r2SCAN meta-GGA gives a Si dangling bond (backed by two Si and one Ge) with added H near the interface of nitrided SiO2 on Si0.75Ge0.25(110) strained to Si (1.0 Å deep in Si0.75Ge0.25, measured from interface 2) (remark: one site in one model; shallow levels aren't counted; a lower structure may be missing) a stable charge from the valence band maximum to the conduction band minimum of Si0.75Ge0.25 of 0.00 e.